Simulation summary

Na2ZnSiSe4 (I-4)
functional: MS2
remark: doubtful: it includes the strain energy of another functional's geometry
formation energy: -0.83 eV/atom

AgNi2Pd4Co (P4mm, No. 99)
functional: hybrid DFT (HSE06)
theoretical energy gap: 0.00 eV

Ni2Co4Fe2Mn (P3m1, No. 156)
functional: PET-OMat-S (machine-learned potential)
mean atomic volume: 11.0 Å³/atom

IrNb5 (C2/m, No. 12)
functional: DFT (PBEsol)
lowest zone-centre optic mode frequency (negative when imaginary): 115.3 cm-1

AgNiPd6 (P4/mmm, No. 123), +0.5% uniaxial strain along [001]
functional: WC
remark: doubtful
magnetic moment: 0.17 μB/atom

AuAsSe (P21/m), at 4.5 GPa
functional: PET-OMat-S (machine-learned potential)
mean atomic volume: 20.0 Å³/atom

Nb2NiBa3O9 (P-3m1, No. 164), -2.25% uniaxial strain along [11-20]
functional: DFT (PBEsol)
remark: doubtful
electron effective mass m*: 1.00 m0

VTi4C2N3 (R3m, No. 160)
functional: DFT (PBEsol)
near-Fermi-level density of states (DOS, window half-width ≈ 0.2 eV): 0.343 states/eV per atom

CsNa2VO4 (I-42m)
functional: DFT (r2SCAN)
formation energy: -2.31 eV/atom

Pt4MgCa2Ge3 (P-4m2, No. 115)
functional: DFT (r2SCAN)
near-Fermi-level density of states (DOS, window half-width ≈ 0.2 eV): 0.544 states/eV per atom

hexagonal diamond Si (P63/mmc)
functional: DFT (PBEsol)
remark: doubtful: the gap is so narrow that the bands may be inverted
orientationally averaged effective hole mass (harmonic average): 0.263 m0
observed: Si (phase not stated): hole mass = 0.16 m_e (smallest effective mass)

GaNi2Fe (P4/mmm, No. 123)
functional: PBEsol+SOC
magnetic moment: 0.76 μB/atom
observed: GaNi2Fe (orthorhombic martensite): saturation moment per atom = 0.792 μB (5 K)

Nb4W (C2/m, No. 12), on the lattice of WMo4
functional: DFT (PBEsol)
near-Fermi-level density of states (DOS, window half-width ≈ 0.2 eV): 0.984 states/eV per atom

Fe2RuCrP4 (Pm, No. 6)
functional: DFT (r2SCAN)
formation energy: -0.47 eV/atom

Ni4Al (I4/m)
functional: AM05
remark: doubtful: it includes the strain energy of another functional's geometry
formation energy: -0.33 eV/atom

C2As2F12N2Te4 (P21/c, No. 14), at 2 GPa
functional: MS0
electron effective mass m*: 1.98 m0

SbGaO2Se (P4mm)
functional: MACE-MPA-0 (machine-learned potential)
elastic stiffness coefficient c11: 126.9 GPa
elastic stiffness coefficient c12: 94.96 GPa
elastic stiffness coefficient c13: 45.11 GPa
elastic stiffness coefficient c33: 120.3 GPa
elastic stiffness coefficient c44: -2.15 GPa

Zn4O3S (I-42m), +1.6% uniaxial strain along [110], other dimensions held
functional: DFT (r2SCAN)
electron effective mass m*: 0.17 m0

pseudobrookite-type TiSc2O5, +0.8% biaxial strain in the (001) plane
functional: rigid-ion Morse (force field)
strain energy per atom: 1.895 meV/atom
average of the two in-plane principal stresses (tension taken as positive): 2.951 GPa

IrNb3 (Pm-3n, No. 223), +0.5% uniaxial strain along [111]
functional: DFT (r2SCAN)
near-Fermi-level density of states (DOS, window half-width ≈ 0.2 eV): 0.601 states/eV per atom
strain energy per atom: 0.245 meV/atom
applied uniaxial stress (σ > 0 for tension): 1.143 GPa

B2Br3I3 (Pm), at 4 GPa
functional: HSE06+D3
cell parameter a: 6.247 Å
b: 6.418 Å
unit-cell edge length c: 6.375 Å
ρ: 4.782 g/cm^3
mean nearest-neighbour distance: 1.962 Å
d_min(I–first shell): 2.084 Å

Au7Ru (Fm-3m, No. 225), on the lattice of RuIr7
functional: WC
near-Fermi-level density of states (DOS, window half-width ≈ 0.2 eV): 0.659 states/eV per atom
maximum local spin moment: 0.000 μ_B

SiO2 (P6322, No. 182), -2.4% uniaxial strain along [0001], other dimensions held
functional: hybrid DFT (HSE06)
theoretical energy gap: 7.30 eV
observed: unstrained SiO2 (α-quartz, P3121): band gap = 8.9 eV

TlHg2LiO4 (I-42m, No. 121)
functional: DFT (LDA)
mean atomic volume: 14.9 Å³/atom